{"compound": "tetragonal Sn2NiCo", "space_group": "P4/mmm, #123", "method": "WC", "density of states N(E) averaged over approximately EF ± 0.2 eV [states/eV per atom]": 0.667, "mean magnitude of the group velocity on the Fermi surface [10⁵ m/s]": 3.766}
{"compound": "tetragonal Ir2AgNi", "space_group": "P4/mmm, #123", "system": "cell parameters taken from NiAgCu2", "method": "DFT (LDA)", "density of states N(E) averaged over approximately EF ± 0.2 eV [states/eV per atom]": 1.144, "highest spin moment of any atom [μ_B]": 0.000}
{"compound": "orthorhombic AlNb3", "space_group": "Immm, #71", "method": "DFT-r2SCAN", "density of states N(E) averaged over approximately EF ± 0.2 eV [states/eV per atom]": 0.913, "mean magnitude of the group velocity on the Fermi surface [10⁵ m/s]": 3.427, "Drude ħω_p (rms average over x, y and z) [eV]": 4.545, "directionally averaged resistivity–mean free path product [10⁻¹⁶ Ω m²]": 9.895}
{"compound": "AuCu3-type YIn3", "space_group": "Pm-3m", "system": "-4.5% biaxial strain in the (001) plane, other dimensions held", "method": "DFT-r2SCAN", "density of states N(E) averaged over approximately EF ± 0.2 eV [states/eV per atom]": 0.425, "Drude ħω_p (rms average over x, y and z) [eV]": 6.500, "intraband plasma energy for polarisation parallel to the basal plane [eV]": 6.660, "Drude plasma frequency for light polarized along c [eV]": 6.166, "directionally averaged resistivity–mean free path product [10⁻¹⁶ Ω m²]": 11.61, "ρ0λ within the basal plane [10⁻¹⁶ Ω m²]": 11.08}